When Ag$_{2}$FeCuP$_{2}$O$_{8}$ in P$\bar{4}$, No. 81 (+3% uniaxial strain parallel to [001]) is calculated with LDA+U, the magnetization M is 0.36 μB per atom.
We ran DFT-r2SCAN on intermetallic Fe$_{3}$Pt$_{2}$Co$_{3}$ in P$\bar{4}$m2, No. 115 and found that its magnetization M is 1.91 μB per atom.
When intermetallic MnSn$_{2}$ in I4/mcm, No. 140 is calculated with DFT-PBEsol, the magnetization M is 0.69 μB per atom.
We ran revPBE0 on LaNiO$_{6}$Br in P312, No. 149 (spiral order, spins rotating in 120° steps) and found that its magnetization M is 0.00 μB per atom.
We ran DFT-r2SCAN on manganese iron germanide (MnFeGe) in Pmmn, No. 59 (under an applied pressure of 8 GPa) and found that its magnetization M is 1.78 μB per atom.
When Mo2Pd3Au3 in Pmmn is calculated with DFT-PBEsol, the magnetization M is 0.11 μB per atom.
When scandium cobalt lead germanide (Sc$_{3}$CoPb$_{3}$Ge$_{2}$) in P$\bar{6}$2m, No. 189 is calculated with DFT (LDA), the magnetization M is 0.00 μB per atom.
We ran DFT-PBEsol on intermetallic Ti$_{4}$FeCu$_{3}$ in P4/mmm, No. 123 and found that its magnetization M is 0.19 μB per atom.
When intermetallic Fe$_{2}$Co$_{5}$Ni$_{5}$ in C2/m, No. 12 ((010) in-plane biaxial strain of -0.5%) is calculated with DFT-HSE06, the magnetization M is 1.65 μB per atom.
When calcium nickel nitride (Ca$_{2}$NiN$_{2}$) in I4/mmm, No. 139 (+3.6% shear, axes [001] and [110]) is calculated with DFT-r2SCAN, the magnetization M is 0.00 μB per atom.
When molybdenum vanadium sulfide (Mo$_{3}$VS$_{8}$) in P$\bar{6}$m2, No. 187 is calculated with HSE06+D3(BJ), the magnetization M is 0.08 μB per atom.
We ran HISS on titanium tantalum chromium carbide (Ti$_{4}$TaCrC$_{4}$) in P3m1, No. 156 and found that its magnetization M is 0.27 μB per atom.
We ran DFT (LDA) on intermetallic U$_{2}$Ni$_{3}$Al in P6$_{3}$/mmc, No. 194 (+1.6% uniaxial strain parallel to [11$\bar{2}$0]) and found that its magnetization M is 0.23 μB per atom.
We ran DFT-PBEsol on cobalt copper oxide (CoCuO$_{4}$) in I4$_{1}$md, No. 109 (under an applied pressure of 4 GPa) and found that its magnetization M is 0.30 μB per atom.
We ran DFT-r2SCAN on manganese fluoride (MnF$_{3}$) in C2/c, No. 15 (↑↓↑↓ spin order) and found that its magnetization M is 0.00 μB per atom.
When intermetallic Co$_{3}$Rh$_{5}$ in P4/mmm, No. 123 is calculated with DFT-r2SCAN, the magnetization M is 1.35 μB per atom.
When iron germanide (Fe$_{13}$Ge$_{3}$) in Pm$\bar{3}$m, No. 221 is calculated with DFT-HSE06, the magnetization M is 2.35 μB per atom.
We ran DFT-PBEsol on lead vanadium fluoride (PbVF$_{6}$) in R$\bar{3}$, No. 148 (fixed PbMoF$_{6}$ cell) and found that its magnetization M is 0.12 μB per atom.
When FeRu4CoAl6 in Amm2 is calculated with v2-sregTM (remark: not the ground state), the magnetization M is 0.19 μB per atom.
We ran DFT-r2SCAN on chromium iron telluride (CrFe$_{3}$Te$_{4}$) in P$\bar{4}$3m, No. 215 (biaxially strained by -3% in the (001) plane, cell otherwise fixed) and found that its magnetization M is 1.34 μB per atom.
We ran HLE17 on Fe2IrAl3 in P4/mmm and found that its magnetization M is 0.56 μB per atom.
When NdNb2Al4 in I4/mmm is calculated with PBEsol+U, the magnetization M is 0.02 μB per atom.
When AgCrRh2 in P4/mmm (on the lattice of MgCrRh2) is calculated with WC, the magnetization M is 0.39 μB per atom.
When intermetallic TiCoCu in I4mm, No. 107 (under an applied pressure of 5 GPa) is calculated with TM, the magnetization M is 0.19 μB per atom.
When Co2MnNi6 in C2/m is calculated with DFT-PBEsol, the magnetization M is 1.12 μB per atom.
When scandium manganese lead silicide (Sc$_{4}$Mn$_{4}$PbSi$_{3}$) in I4mm, No. 107 (antiferromagnetic order between adjacent (110) planes) is calculated with DFT-PBEsol, the magnetization M is 0.00 μB per atom.
When PdFeOTe in Pmmn, No. 59 (parallel spins) is calculated with DFT-PBEsol, the magnetization M is 0.77 μB per atom.
We ran vdW-DF2 on intermetallic Pd$_{6}$NiAg in P4/mmm, No. 123 (+1% uniaxial strain parallel to [001]) (remark: doubtful) and found that its magnetization M is 0.16 μB per atom.
When intermetallic YCo$_{3}$ in R$\bar{3}$m, No. 166 is calculated with SCAN, the magnetization M is 0.97 μB per atom. In the lab, it shows a saturation moment per atom of 0.38 μB (crystalline, average Co moment).
When intermetallic CoNi in Pm$\bar{3}$m, No. 221 is calculated with AM05, the magnetization M is 1.14 μB per atom. When Co0.5Ni0.5 (alloy, Fm-3m) is measured, the saturation moment per atom is 1.14 μB.
We ran DFT-PBEsol on intermetallic Co$_{5}$Pd$_{4}$Ni in P3m1, No. 156 (ε = +2% along [1$\bar{1}$00], all other strain components zero) and found that its magnetization M is 1.09 μB per atom.
We ran DFT (LDA) on intermetallic Ni$_{5}$Ag$_{4}$ in I4/mmm, No. 139 (fixed Pd$_{5}$Ag$_{4}$ cell) and found that its magnetization M is 0.29 μB per atom.